DFT results

| Formula | Space group | System | Theory | Surface energy σ [J/m²] |
|---|---|---|---|---|
| SrNdCuS3 | Pnma | (012) surface | DFT (r2SCAN) | 0.67 |
| Fe5Pt6Ge | Immm | (100) surface | DFT (r2SCAN) | 1.98 |
| Hf₂InGa₂(301) surface | P4/mbm | - | DFT (r2SCAN) | 1.41 |
| Si₁₅AsF₆₄(110) surface | P4̄3m | - | r2SCAN+rVV10 | 0.08 |
| ordered Mg₀.₇₅Cd₀.₂₅Te₀.₉₃₇₅Se₀.₀₆₂₅(112̄0) surface | R3m | - | DFT (r2SCAN) | 0.36 |
| Fe₄AlGe(101̄0) surface | P3m1 | - | DFT (r2SCAN) | 1.77 |
| ZrTi₂Ni₉(0001) surface | R3̄m | NSP calculation | DFT (r2SCAN) | 2.21 |
| half-Heusler TiRhSn(211) surface | - | - | DFT (r2SCAN) | 1.43 |
| Pd₃Se₈(112̄0) surface | R3̄ | - | r2SCAN+rVV10 | 0.56 |
| BiCuSe₂(015) surface | Pnma | - | r2SCAN+rVV10 | 0.43 |
| GeC₆As₂H₁₈Cl₄(111) surface | P2₁/c | - | r2SCAN+rVV10 | 0.15 |
| Tl₂MnCl₄(111̄) surface | P2₁/m | - | r2SCAN+rVV10 | 0.25 |